1. ReMo₃O₁₂ (Pm): r2SCAN+rVV10 formation energy from the elements -2.0 eV atom⁻¹
2. CuIn2Sn2 (C2/c): MACE-MPA-0 (machine-learned potential) formation energy from the elements 0.0 eV atom⁻¹
3. Ga2ScB3As6 (P3m1): PET-OMAD-S (machine-learned potential) formation energy from the elements 0.0 eV atom⁻¹
4. TaAs (I4₁md): MACE-MPA-0 (machine-learned potential) formation energy from the elements -0.5 eV atom⁻¹
5. Ba₂TiSnO₆ (Pmm2): PBE (remark: doubtful: it includes the strain energy of another functional's geometry) formation energy from the elements -2.6 eV atom⁻¹
6. TiO₂ (P3₂21): r2SCAN formation energy from the elements -3.2 eV atom⁻¹; vs expt.: TiO2 (rutile, P42/mnm): formation enthalpy -944 kJ/mol (298 K)
7. rock-salt ZrC (Fm-3m): optB86b-vdW formation energy from the elements -1.0 eV atom⁻¹; vs expt.: formation enthalpy -44.1 kcal/mol (298 K)
8. W₃MoGe₃Si₅ (P4mm): PET-OMAD-S (machine-learned potential) formation energy from the elements -0.3 eV atom⁻¹
9. Cu₃GeO₄ (Cm): rev-vdW-DF2 formation energy from the elements -0.7 eV atom⁻¹
10. Si₈C₇Ge (Pm): PBEsol (remark: doubtful: it includes the strain energy of another functional's geometry) formation energy from the elements 0.0 eV atom⁻¹
11. Sr₃CrO₄F (I4/mcm): PBE+U formation energy from the elements -3.0 eV atom⁻¹
12. Sn₂SSe (R-3m): SevenNet-0 (machine-learned potential) formation energy from the elements -0.4 eV atom⁻¹
13. GaAlAs₂ (C2): PET-OMat-S (machine-learned potential) formation energy from the elements -0.4 eV atom⁻¹
14. MoReSe₄ (P-6m2): LDA (remark: doubtful: it includes the strain energy of another functional's geometry) formation energy from the elements -0.4 eV atom⁻¹
15. Cu₂PI (P-6m2): LDA formation energy from the elements 0.2 eV atom⁻¹
16. Zn₂GaAl₃O₈ (Cm): LDA (remark: doubtful: it includes the strain energy of another functional's geometry) formation energy from the elements -2.6 eV atom⁻¹
17. Sc₅Al₂N₇ (C2/m): LAK (remark: doubtful: it includes the strain energy of another functional's geometry) formation energy from the elements -1.8 eV atom⁻¹
18. BaHgFeAs₂ (F222): PBEsol (remark: doubtful: it includes the strain energy of another functional's geometry) formation energy from the elements -0.3 eV atom⁻¹
19. A15 Mo₃Pt (Pm-3n): SevenNet-l3i5 (machine-learned potential) formation energy from the elements -0.1 eV atom⁻¹
20. GaAl₂B₃N₆ (Amm2): LDA formation energy from the elements -0.6 eV atom⁻¹
21. InAlS₃ (C2/m): PBE formation energy from the elements -0.7 eV atom⁻¹
22. Fe₄V₄Si₇ (I4/mmm): PBE formation energy from the elements -0.5 eV atom⁻¹
23. Mg₃HgS₄ (P3m1): PET-OMat-S (machine-learned potential) formation energy from the elements -1.1 eV atom⁻¹
24. Cd₃Zn₂S₅ (I4/mmm): SevenNet-l3i5 (machine-learned potential) formation energy from the elements -0.5 eV atom⁻¹